Relaxed structures from a DFT study of Cd on Ga's site next to interstitial Be in GaN (P63mc)

They can include metastable forms, forms that only their symmetry keeps from distorting, and reference structures, such as a clean host or a free molecule. Many lattices were held, and may come from another functional. Learned potentials proposed many of the starting structures, and made any amorphous part.

A supercell with the defect (1 Be, 1 Cd, 35 Ga and 36 N atoms, charge +1), relaxed in r2SCAN:
73
Lattice="-7.9599 2.7574 5.1846 7.9599 -2.7574 5.1846 4.7759 8.2721 5.1846" pbc="T T T"
N 0.018 1.834 2.151
Ga -1.579 0.912 2.604
Ga 1.596 0.921 2.654
Be -4.67 2.706 4.269
N 6.229 -1.945 4.508
N -3.267 3.578 4.522
N 3.169 3.679 4.548
N -1.522 0.879 4.565
N 1.632 0.905 4.597
N 4.8 0.927 4.56
N -0.026 3.675 4.573
Ga 4.768 -0.935 5.164
Ga 0.044 1.838 5.186
Ga 3.211 1.846 5.177
Ga 6.391 1.884 5.165
Ga -1.611 4.582 5.172
Ga 1.573 4.588 5.187
Ga 4.746 4.593 5.193
Ga 3.114 7.328 5.194
Ga -2.991 1.727 5.328
N 4.782 -0.925 7.131
N 3.21 1.851 7.125
N 6.399 1.857 7.128
N -1.624 4.597 7.105
N 1.604 4.602 7.123
N 4.771 4.601 7.138
N 7.958 4.62 7.116
N -0.009 7.322 7.127
N 3.174 7.35 7.143
N -3.178 1.836 7.196
N -0.002 1.842 7.159
N -4.776 4.609 7.183
N 6.355 7.351 7.181
Ga 1.601 0.922 7.685
Ga 4.826 0.938 7.675
Ga 0.005 9.146 7.681
Ga -1.582 0.885 7.814
Ga 7.976 0.922 7.8
Ga -3.175 3.685 7.805
Ga -0.002 3.713 7.753
Ga 3.179 3.686 7.77
Ga 6.366 3.694 7.762
Ga 9.545 3.683 7.774
Ga -1.611 6.43 7.773
Ga 1.594 6.428 7.779
Ga 4.749 6.428 7.797
Ga 7.954 6.43 7.807
Ga -4.787 6.465 7.797
N 1.909 0.743 9.631
N 0.014 3.884 9.645
N 9.509 3.641 9.717
N 3.171 3.731 9.726
N 6.336 3.651 9.713
N 4.778 6.424 9.732
N 7.931 6.415 9.744
N -1.603 6.503 9.723
N 1.597 6.507 9.724
N -3.236 9.182 9.729
N 0.044 9.323 9.71
Cd 0.044 1.845 10.359
Ga 4.782 4.608 10.375
Ga 7.939 4.566 10.352
Ga 1.574 4.669 10.366
Ga 3.209 7.327 10.385
Ga 6.36 7.336 10.367
Ga 0.001 7.384 10.356
Ga 3.184 1.994 10.47
Ga -1.726 10.04 10.467
N 1.588 4.607 12.318
N 4.769 4.596 12.321
N 3.186 7.337 12.319
N 6.364 7.331 12.314
Ga 4.769 6.428 12.962

A supercell with the defect (1 Be, 1 Cd, 35 Ga and 36 N atoms, charge +1), relaxed in HSE06:
73
Lattice="-7.9599 2.7574 5.1846 7.9599 -2.7574 5.1846 4.7759 8.2721 5.1846" pbc="T T T"
N 0.016 1.835 2.153
Ga -1.579 0.912 2.606
Ga 1.594 0.922 2.654
Be -4.67 2.706 4.265
N 6.229 -1.945 4.507
N -3.268 3.577 4.523
N 3.17 3.68 4.549
N -1.525 0.88 4.57
N 1.631 0.905 4.597
N 4.799 0.927 4.559
N -0.025 3.675 4.575
Ga 4.768 -0.936 5.161
Ga 0.042 1.837 5.186
Ga 3.21 1.846 5.176
Ga 6.391 1.883 5.163
Ga -1.606 4.585 5.174
Ga 1.575 4.589 5.188
Ga 4.747 4.593 5.192
Ga 3.116 7.33 5.193
Ga -2.994 1.729 5.328
N 4.781 -0.925 7.131
N 3.209 1.851 7.124
N 6.397 1.856 7.129
N -1.623 4.597 7.107
N 1.604 4.602 7.125
N 4.771 4.6 7.139
N 7.958 4.619 7.118
N -0.009 7.325 7.128
N 3.175 7.351 7.144
N -3.177 1.836 7.194
N 0 1.841 7.16
N -4.777 4.609 7.182
N 6.355 7.351 7.18
Ga 1.602 0.921 7.683
Ga 4.824 0.937 7.671
Ga 0.004 9.148 7.677
Ga -1.583 0.884 7.813
Ga 7.975 0.921 7.801
Ga -3.176 3.685 7.803
Ga -0.001 3.713 7.755
Ga 3.18 3.685 7.769
Ga 6.366 3.693 7.761
Ga 9.546 3.682 7.774
Ga -1.61 6.431 7.773
Ga 1.594 6.429 7.778
Ga 4.749 6.427 7.797
Ga 7.954 6.43 7.805
Ga -4.787 6.465 7.797
N 1.908 0.744 9.634
N 0.014 3.883 9.647
N 9.51 3.642 9.719
N 3.173 3.727 9.728
N 6.337 3.651 9.715
N 4.777 6.424 9.733
N 7.93 6.415 9.743
N -1.603 6.503 9.724
N 1.598 6.506 9.725
N -3.232 9.183 9.732
N 0.044 9.325 9.71
Cd 0.039 1.846 10.36
Ga 4.782 4.608 10.375
Ga 7.941 4.567 10.351
Ga 1.574 4.667 10.365
Ga 3.209 7.328 10.385
Ga 6.36 7.337 10.365
Ga 0.002 7.379 10.356
Ga 3.185 1.991 10.47
Ga -1.723 10.042 10.466
N 1.588 4.607 12.319
N 4.769 4.596 12.322
N 3.186 7.337 12.32
N 6.364 7.331 12.314
Ga 4.769 6.429 12.962

A supercell with the defect (1 Be, 1 Cd, 35 Ga and 36 N atoms, charge +1), relaxed in PBEsol:
73
Lattice="-7.9599 2.7574 5.1846 7.9599 -2.7574 5.1846 4.7759 8.2721 5.1846" pbc="T T T"
N 0.017 1.834 2.149
Ga -1.58 0.912 2.604
Ga 1.595 0.921 2.653
Be -4.669 2.706 4.25
N 6.233 -1.943 4.509
N -3.263 3.583 4.523
N 3.17 3.68 4.549
N -1.523 0.879 4.565
N 1.631 0.905 4.596
N 4.799 0.926 4.559
N -0.024 3.676 4.572
Ga 4.769 -0.935 5.163
Ga 0.042 1.838 5.185
Ga 3.21 1.846 5.177
Ga 6.391 1.881 5.165
Ga -1.608 4.584 5.173
Ga 1.574 4.588 5.188
Ga 4.747 4.592 5.194
Ga 3.117 7.329 5.195
Ga -2.994 1.728 5.329
N 4.782 -0.925 7.131
N 3.209 1.852 7.125
N 6.399 1.856 7.128
N -1.622 4.597 7.107
N 1.604 4.602 7.124
N 4.771 4.6 7.139
N 7.958 4.619 7.118
N -0.008 7.323 7.127
N 3.174 7.35 7.144
N -3.178 1.836 7.197
N -0.004 1.843 7.156
N -4.776 4.609 7.184
N 6.355 7.351 7.181
Ga 1.599 0.923 7.684
Ga 4.825 0.939 7.674
Ga 0.003 9.147 7.679
Ga -1.581 0.885 7.814
Ga 7.976 0.922 7.8
Ga -3.175 3.686 7.804
Ga -0.001 3.712 7.754
Ga 3.18 3.686 7.771
Ga 6.367 3.693 7.763
Ga 9.547 3.683 7.775
Ga -1.61 6.431 7.774
Ga 1.594 6.428 7.779
Ga 4.75 6.428 7.798
Ga 7.954 6.429 7.806
Ga -4.786 6.465 7.798
N 1.9 0.748 9.632
N 0.015 3.879 9.647
N 9.511 3.642 9.718
N 3.172 3.73 9.726
N 6.338 3.652 9.714
N 4.777 6.424 9.732
N 7.932 6.415 9.743
N -1.603 6.5 9.724
N 1.597 6.505 9.724
N -3.235 9.181 9.73
N 0.042 9.317 9.711
Cd 0.041 1.845 10.363
Ga 4.783 4.608 10.376
Ga 7.94 4.567 10.353
Ga 1.574 4.666 10.367
Ga 3.208 7.327 10.386
Ga 6.36 7.336 10.366
Ga 0.002 7.38 10.357
Ga 3.181 1.993 10.471
Ga -1.726 10.043 10.467
N 1.588 4.607 12.318
N 4.769 4.596 12.322
N 3.186 7.337 12.32
N 6.363 7.332 12.314
Ga 4.769 6.429 12.963

A supercell with the defect (1 Be, 1 Cd, 35 Ga and 36 N atoms, charge +1), relaxed in RPBE:
73
Lattice="-7.9599 2.7574 5.1846 7.9599 -2.7574 5.1846 4.7759 8.2721 5.1846" pbc="T T T"
N 0.017 1.834 2.15
Ga -1.581 0.912 2.602
Ga 1.596 0.92 2.654
Be -4.668 2.705 4.248
N 6.233 -1.943 4.511
N -3.264 3.581 4.523
N 3.168 3.679 4.549
N -1.521 0.878 4.563
N 1.634 0.904 4.598
N 4.801 0.927 4.561
N -0.026 3.676 4.572
Ga 4.769 -0.934 5.165
Ga 0.044 1.838 5.184
Ga 3.212 1.847 5.177
Ga 6.391 1.883 5.166
Ga -1.612 4.582 5.17
Ga 1.573 4.587 5.187
Ga 4.745 4.592 5.194
Ga 3.115 7.327 5.195
Ga -2.991 1.726 5.332
N 4.781 -0.924 7.133
N 3.21 1.853 7.126
N 6.401 1.858 7.129
N -1.624 4.597 7.104
N 1.604 4.601 7.123
N 4.771 4.601 7.139
N 7.958 4.62 7.116
N -0.009 7.32 7.128
N 3.174 7.35 7.143
N -3.179 1.837 7.201
N -0.005 1.844 7.157
N -4.776 4.608 7.186
N 6.356 7.351 7.183
Ga 1.598 0.924 7.682
Ga 4.827 0.939 7.675
Ga 0.002 9.145 7.681
Ga -1.58 0.886 7.816
Ga 7.977 0.922 7.799
Ga -3.175 3.686 7.806
Ga -0.003 3.713 7.751
Ga 3.18 3.686 7.771
Ga 6.367 3.695 7.761
Ga 9.546 3.684 7.774
Ga -1.611 6.429 7.774
Ga 1.594 6.426 7.779
Ga 4.749 6.428 7.798
Ga 7.955 6.429 7.808
Ga -4.787 6.466 7.797
N 1.904 0.746 9.63
N 0.015 3.883 9.644
N 9.509 3.641 9.717
N 3.172 3.732 9.725
N 6.336 3.651 9.712
N 4.778 6.423 9.732
N 7.932 6.414 9.746
N -1.604 6.503 9.724
N 1.597 6.508 9.724
N -3.237 9.181 9.729
N 0.043 9.319 9.711
Cd 0.048 1.845 10.36
Ga 4.783 4.607 10.376
Ga 7.939 4.565 10.353
Ga 1.574 4.669 10.367
Ga 3.209 7.327 10.386
Ga 6.36 7.336 10.368
Ga 0.001 7.385 10.355
Ga 3.183 1.995 10.472
Ga -1.727 10.041 10.468
N 1.589 4.607 12.317
N 4.769 4.595 12.321
N 3.185 7.338 12.32
N 6.362 7.331 12.316
Ga 4.768 6.428 12.963
